{"compound": "the reaction Rh(EtCp)* + O* → Rh(cyclo[C(CHCH3)CHCHCHCH])* + OH* on Rh(111)", "method": "RPBE//rev-vdW-DF2", "remark": "this method puts whole depositions too far uphill", "ΔE_rxn (species adsorbed separately) [eV]": 0.88}
{"compound": "splitting of SiCl2CH3* into co-products CH3* and SiCl2* on the (111) face of nickel", "method": "optB88-vdW//rev-vdW-DF2", "remark": "not checked against measurements", "ΔE_rxn (species adsorbed separately) [eV]": 0.21}
{"compound": "clean Si(001)-2×1, strained by −3.0% in its plane", "system": "reaction Ga (adatom) + Si (top layer) → Ga (top layer) + Si (adatom) (an adatom's exchange into the top layer), 2.22 nm² cell", "method": "HSE06-D3(BJ)//r2SCAN+rVV10", "remark": "not checked against measurements; a bare dimer is flat rather than buckled in some state", "E_rxn [eV]": 0.74}
{"compound": "amorphous HfO2 with 6.7 OH per nm²", "system": "reaction O-H* + Ru(EtCp)(NC4H4) → O-Ru(EtCp)* + pyrrole (Ru(EtCp)(NC4H4) = (ethylcyclopentadienyl)(pyrrolyl)ruthenium), 1.19 nm² cell", "method": "ωB97M-V//r2SCAN+rVV10", "remark": "not checked against measurements; one patch of a glass that a learned potential made", "E(adsorbed products) − E(separated reactants) [eV]": -0.08, "reaction energy to the fully separated products, referenced to the separated reactants [eV]": 0.50, "annealed-surface reaction energy, separated reactants to separated products [eV]": 0.31, "gaseous product desorption energy [eV]": 0.58}
{"compound": "formation of Mo(CO)2* and NH3* from Mo(NH3)(CO)2* on the Mo/N-terminated (001) facet of β-phase Mo2N", "method": "RPBE//rev-vdW-DF2", "remark": "this method puts whole depositions too far uphill; the surface itself rearranges; the program warned about an electronic state", "ΔE_rxn (species adsorbed separately) [eV]": 0.06}
{"compound": "formation of Al(CH3CH(CH2)CH3)2* and (Cp)* from Al(CH3CH(CH2)CH3)2(Cp)* on RhAl(110) terminated by both Al and Rh atoms", "method": "r2SCAN+rVV10//rev-vdW-DF2", "remark": "this method puts whole depositions too far uphill", "ΔE_rxn (species adsorbed separately) [eV]": -0.27}
{"compound": "hydroxylated m-ZrO2(-111) slab carrying 4.5 bridging OH per nm²", "system": "reaction O-H* + Hf(OtBu)4 → O-Hf(OtBu)3* + tBuOH (Hf(OtBu)4 = tetrakis(tert-butoxo)hafnium), simulation cell cross-section 1.33 nm²", "method": "optB88-vdW//r2SCAN+rVV10", "remark": "not checked against measurements", "E(adsorbed products) − E(separated reactants) [eV]": -2.26, "reaction energy to the fully separated products, referenced to the separated reactants [eV]": -1.57, "annealed-surface reaction energy, separated reactants to separated products [eV]": -1.75, "gaseous product desorption energy [eV]": 0.70}
{"compound": "the reaction SiF2CH3* → SiFCH3* + F* on Mo(110)", "method": "r2SCAN+rVV10//rev-vdW-DF2", "remark": "not checked against measurements", "ΔE_rxn (species adsorbed separately) [eV]": 0.17}
{"compound": "pristine W(110)", "system": "reaction SiH3(nBu) → C4H11Si* + H* (by C-H scission; SiH3(nBu) = butylsilane), simulation cell cross-section 1.13 nm²", "method": "optB88-vdW//r2SCAN+rVV10", "remark": "not checked against measurements", "E(adsorbed products) − E(separated reactants) [eV]": -2.61}
{"compound": "reaction Al(CH3CH(CH2)CH3)2(CH3)* → Al(CH3CH(CH2)CH3)(CH3)* + CH3CH(CH2)CH3* on Al-terminated Al3Ta(110)", "method": "r2SCAN+rVV10//rev-vdW-DF2", "remark": "this method puts whole depositions too far uphill; a bond is so stretched that an adsorbate may be little more than its pieces", "ΔE_rxn (species adsorbed separately) [eV]": 0.24}
{"compound": "SiHCl* → SiH* + Cl* on the Si-terminated NbSi2(10-12) surface", "method": "RPBE//rev-vdW-DF2", "remark": "not checked against measurements", "ΔE_rxn (species adsorbed separately) [eV]": -0.33}
{"compound": "SiCl3N(CH3)2* → N(CH3)2* + SiCl3* reaction on silicon-terminated PtSi(011) (axes b < a < c)", "method": "rev-vdW-DF2", "remark": "not checked against measurements", "ΔE_rxn (species adsorbed separately) [eV]": -1.03}
{"compound": "CHCHCCHCHO* + O* → CCHCCHCHO* + OH* on Ru(0001)", "method": "optB88-vdW//rev-vdW-DF2", "remark": "not checked against measurements", "ΔE_rxn (species adsorbed separately) [eV]": 0.46}
{"compound": "NH2/NH-terminated amorphous Si3N4 (4.3 NH2/nm², 4.3 NH/nm²)", "system": "reaction N-H* + BuCCH → N-(BuCCH·H)* (BuCCH = 1-hexyne), simulation cell cross-section 1.16 nm²", "method": "HSE06-D3(BJ)//r2SCAN+rVV10", "remark": "not checked against measurements; its edge-sharing tetrahedra may be unusually reactive; one patch of a glass that a learned potential made; the slab has a lower form", "E(adsorbed products) − E(separated reactants) [eV]": -2.00}
{"compound": "CH3OH* → CH3* + OH* reaction on silicon-terminated IrSi(011) (axes b < a < c)", "method": "r2SCAN+rVV10//rev-vdW-DF2", "remark": "not checked against measurements", "ΔE_rxn (species adsorbed separately) [eV]": -1.88}
{"compound": "the reaction C2H4* → CH2CH* + H* on Ir(111) precovered with 3.9 C per nm²", "system": "1.03 nm² cell", "method": "rev-vdW-DF2", "remark": "not checked against measurements; the layer rearranges into a lower form than its reference; the search may have missed a lower arrangement of the layer", "ΔE_rxn (species adsorbed separately) [eV]": 0.07}
{"compound": "pristine Cu(111)", "system": "reaction HfCp(NMe2)3 → Hf(NMe2)3* + C5H5* (HfCp(NMe2)3 = (cyclopentadienyl)tris(dimethylamido)hafnium), simulation cell cross-section 0.88 nm²", "method": "r2SCAN+rVV10", "remark": "not checked against measurements", "annealed-surface reaction energy, separated reactants to adsorbed products [eV]": -1.75}
{"compound": "reaction Ru(acac)2(CO)2* → Ru(acac)(CO)2* + acac* on Ru/Si-terminated CsCl-type RuSi(110)", "system": "acac: acetylacetonate", "method": "optB88-vdW//rev-vdW-DF2", "remark": "this method puts whole depositions too far uphill", "ΔE_rxn (species adsorbed separately) [eV]": -1.54}
{"compound": "dissociation of adsorbed CHNCHC into adsorbed CCHNC and H on the Co/Si-terminated CoSi(100) surface", "method": "optB88-vdW//rev-vdW-DF2", "remark": "not checked against measurements", "ΔE_rxn (species adsorbed separately) [eV]": 0.49}
{"compound": "reaction TiHCpCl2* + H* → TiCpCl2* + H2* on Al-terminated Al3Ti(110)", "method": "rev-vdW-DF2", "remark": "this method puts whole depositions too far uphill", "ΔE_rxn (species adsorbed separately) [eV]": 0.37}
{"compound": "the reaction Ti(CH3)Cl* → TiCl* + CH3* on Si-terminated C54-TiSi2(111)", "method": "RPBE//rev-vdW-DF2", "remark": "this method puts whole depositions too far uphill", "ΔE_rxn (species adsorbed separately) [eV]": -0.45}
{"compound": "Cu2O(100) with 5.6 bridging OH per 100 Å² (model for the native oxide on copper)", "system": "reaction butanal → C4H7O* + H* (as an enolate), simulation cell cross-section 1.43 nm²", "method": "optB88-vdW//r2SCAN+rVV10", "remark": "not checked against measurements", "annealed-surface reaction energy, separated reactants to adsorbed products [eV]": -0.41}
{"compound": "the reaction Ni(CH3CH(CH3)NC(CH3)NC(CH3)CH3)(iPr-amd)* → Ni(iPr-amd)* + CH3CH(CH3)NC(CH3)NC(CH3)CH3* on Ni-terminated δ-Ni2Si(100) (axes b < a < c)", "system": "iPr-amd: N,N'-diisopropylacetamidinate", "method": "rev-vdW-DF2", "remark": "this method puts whole depositions too far uphill", "ΔE_rxn (species adsorbed separately) [eV]": -0.89}
{"compound": "a-MoO3 surface (4.1 OH nm⁻²) representing the native oxide of molybdenum", "system": "reaction MoOF4 → MoOF3* + F*, simulation cell cross-section 1.46 nm²", "method": "HSE06-D3(BJ)//r2SCAN+rVV10", "remark": "not checked against measurements; one patch of a glass that a learned potential made", "E(adsorbed products) − E(separated reactants) [eV]": -0.77}
{"compound": "the reaction CH3N(CH2)CH3* → CH3N(CH)CH3* + H* on Al/Co-terminated CoAl(110)", "method": "RPBE//rev-vdW-DF2", "remark": "not checked against measurements", "ΔE_rxn (species adsorbed separately) [eV]": -0.29}
{"compound": "transformation of surface-bound Ta(NH2)Cl into surface-bound Ta(HCl)(NH) on the nitrogen-terminated (10-11) face of epsilon-TaN", "method": "RPBE//rev-vdW-DF2", "remark": "this method puts whole depositions too far uphill", "ΔE_rxn (species adsorbed separately) [eV]": 2.56}
{"compound": "otherwise clean Si(001) surface in its 2×1 reconstruction under +3.0% in-plane strain", "system": "reaction H* + H* → H2(g) (recombinative desorption) at neighbouring atoms of two dimers in one row (Si-H and Si-H), periodic surface cell, 2.51 nm²", "method": "RPBE//r2SCAN+rVV10", "remark": "not checked against measurements; a bare dimer is flat rather than buckled in some state; on this stretched face a flat dimer may be lower", "reaction energy ΔE_r to the isolated products [eV]": 1.59, "reaction energy with products still adsorbed [eV]": 1.74, "ΔE_des of the gaseous product [eV]": -0.15}
{"compound": "the reaction Al(CH3)2Br* → Al(CH3)2* + Br* on Al/Sc-terminated Al3Sc(111)", "method": "optB88-vdW//rev-vdW-DF2", "remark": "this method puts whole depositions too far uphill", "ΔE_rxn (species adsorbed separately) [eV]": -0.20}
{"compound": "amorphous Ta2O5 with 4.7 OH/nm²", "system": "reaction O-H* + HfCp2Cl2 → O-Hf(C5H5)2Cl* + HCl (HfCp2Cl2 = dichlorobis(cyclopentadienyl)hafnium), simulation cell cross-section 1.27 nm²", "method": "optB88-vdW//r2SCAN+rVV10", "remark": "not checked against measurements; one patch of a glass that a learned potential made; the slab has a lower form", "E(adsorbed products) − E(separated reactants) [eV]": -1.11, "reaction energy to the fully separated products, referenced to the separated reactants [eV]": -0.65, "annealed-surface reaction energy, separated reactants to separated products [eV]": -0.79, "gaseous product desorption energy [eV]": 0.46}
{"compound": "the reaction Co(CH3C(O)CHC(CH2)O)* → Co* + CH3C(O)CHC(CH2)O* on Si-terminated CoSi2(111)", "method": "rev-vdW-DF2", "remark": "this method puts whole depositions too far uphill", "ΔE_rxn (species adsorbed separately) [eV]": -0.26}
{"compound": "amorphous SiO2 with 4.1 OH/nm²", "system": "reaction [C2H3O2]* + Ti(NMe2)4 → NMe2* + [C2H3O2]Ti(NMe2)3 (Ti(NMe2)4 = tetrakis(dimethylamido)titanium) at a full inhibitor layer of acetic acid (bound by AcOH + OH* → C2H3O2* + H2O; 3.4 per nm²), less one molecule per cell,, simulation cell cross-section 1.45 nm²", "method": "ωB97M-V//r2SCAN+rVV10", "remark": "not checked against measurements; one patch of a glass that a learned potential made; the separated products may be too high; the slab has a lower form", "reaction energy to the fully separated products, referenced to the separated reactants [eV]": -0.39}
{"compound": "W(CO)4* → W(CO)3* + CO* on Si-terminated tetragonal WSi2(112)", "method": "RPBE//rev-vdW-DF2", "remark": "this method puts whole depositions too far uphill", "ΔE_rxn (species adsorbed separately) [eV]": -0.45}